Simulation summary

rhombohedral Al5P3As2 (R3m) was studied in MACE-MPA-0 (machine-learned potential), where its C44 equals 35.42 GPa.
CsKH4SO5 (Cm) was studied in PBE, where its average electron effective mass equals 1.06 m₀.
tetragonal WTeO6 (P4cc) (pressure: 2.5 GPa) was studied in HSE06@PBE, where its calculated band gap equals 1.97 eV.
CdZn2O3 (P3m1) was studied in MACE-MPA-0 (machine-learned potential), where its mean atomic volume equals 13.8 Å^3/atom.